Computed values

At the DFT-r2SCAN level, Ca2IrO6Zn (space group P21/c) shows a volume per atom of 12 Å³/atom.